r²SCAN gives the (101) face of B1 Ni2 Rh4 Ti2 (I4/mmm, No. 139) (8.8 Å film) a γ_surf of 2.37 J m⁻². BEEF-vdW gives Hf substituting for V in AlB2-type VB2 (P6/mmm) (1 in 8) an electronic DOS in a window of about ±0.4 eV centered on the Fermi energy of 0.421 states/eV per atom.